Calculated properties

Crystal & Case & Method & Highest chlorine atomic spin population (Hirshfeld) & Hirshfeld spin population on the N,N'-diisopropylacetamidinato ligand \\
\hline
gaseous GaCl2(iPr-amd)⁻ & doublet, anion of: dichloro(N,N'-diisopropylacetamidinato)gallium & ωB97X-D3(BJ) & 0.13 & 0.16 \\